When the (11-20) face of Al2GaAs3 (space group #156) (thickness t = 4.0 Å) is calculated with SCAN, the EA is 3.71 eV.
We ran PBE+D3 on a (110) slab of ZnSnSb2 (zinc tin antimonide) (thickness ≈ 9 Å, As substituted for the outermost Sb) and found that its EA is 4.41 eV.
When a sheet of Ge2SSe is calculated with HSE06, the EA is 3.07 eV.
When the (001) face of HfSnO4 (space group #13) (thickness t = 7.9 Å) is calculated with PBE, the EA is 3.80 eV.